Formula, Space group, System, Method, Remark, Result
Rb4NCl, C2/m, -, GGA-PBEsol, -, formation energy -0.32 eV per atom
Ti2SiGe, Pmmm, pressure: 5 GPa, LDA, doubtful, density of states at the Fermi level 0.509 states/eV per atom